Simulation summary

HSE06 run on ClIn2O4Sm (P4/mmm, tetragonal), same cell size and shape as SmBi2O4Cl finished: computed VBM–CBM gap = 0.00 eV
LAK run on Pb6S2SeTe3 (C2/m, monoclinic) finished: computed VBM–CBM gap = 1.28 eV
r²SCAN run on copper monosulfide (CuS) (P63/mmc, hexagonal) finished: computed VBM–CBM gap = 0.00 eV
N12-SX run on SSe3Te2Ti3 (P3m1, trigonal), same cell size and shape as Hf3SSe3Te2 finished: computed VBM–CBM gap = 0.00 eV
r²SCAN run on CuO5Sr4 (I4/m, tetragonal) finished: computed VBM–CBM gap = 0.34 eV
PBEsol run on CGe5Si5Sn (P3m1, trigonal) finished: computed VBM–CBM gap = 0.00 eV
WC run on CuS3SnY (P21/m, monoclinic) finished: computed VBM–CBM gap = 1.26 eV
r2SCAN0 run on CH7N7O4 (Pc, monoclinic), (001) biaxial strain, ε = +1.2% finished: computed VBM–CBM gap = 4.78 eV
PBEsol run on CGa2S (P-4m2, tetragonal), same cell size and shape as Al2CS finished: computed VBM–CBM gap = 0.25 eV
HSE06 run on AgAl6PtRu2 (Amm2, orthorhombic) finished: computed VBM–CBM gap = 0.00 eV
HSE06 run on Al3Ni2Ru (P-3m1, trigonal) finished: computed VBM–CBM gap = 0.00 eV
HSE06 run on AuCuPd2Sn2 (P3m1, trigonal) finished: computed VBM–CBM gap = 0.00 eV
N12-SX run on HfPt2SSe5 (P3m1, trigonal) finished: computed VBM–CBM gap = 0.68 eV
LDA run on CuNiO2 (I4122) finished: computed VBM–CBM gap = 0.00 eV; vs experiment: CuNiO2 (phase not stated): band gap 2.4 eV (sol-gel film on p-Si)
PBEsol run on BaPb2Zn (I4/mmm, tetragonal) finished: computed VBM–CBM gap = 0.00 eV
HSE06 run on nickel monosilicide (NiSi) (Pmmn, orthorhombic), [001], [010] shear strain component = +3.38% finished: computed VBM–CBM gap = 0.00 eV; vs experiment: unstrained NiSi (Pnma): band gap 0 eV (metallic, no gap)
vdW-DF-C09 run on Ag5SbTe4 (C2/m) finished: computed VBM–CBM gap = 0.00 eV
HSE06 run on magnesium sesquicarbide (Mg2C3) (Pnnm, orthorhombic), 12 GPa finished: computed VBM–CBM gap = 2.33 eV
GLLB-SC run on AlGa7Se6Te2 (P3m1, trigonal) finished: computed VBM–CBM gap = 1.44 eV
B1WC run on BaSrCaPbSe4 (P-1), P2/m order finished: computed VBM–CBM gap = 2.86 eV
AM05+U run on YAuTe2 (P-3m1), on the lattice of YAgTe2 finished: computed VBM–CBM gap = 0.00 eV
HSE06 run on indium(III) sulfide (In2S3) (Cc, monoclinic) finished: computed VBM–CBM gap = 2.72 eV; vs experiment: In2S3 (β, I41/amd): band gap 2.0 eV
HSE06 run on HfMo6P4 (P-6m2), at 1.5 GPa finished: computed VBM–CBM gap = 0.00 eV
TASK run on Ag8In3Sn (R3m, rhombohedral), +3% [0001] uniaxial strain, lateral dimensions fixed finished: computed VBM–CBM gap = 0.00 eV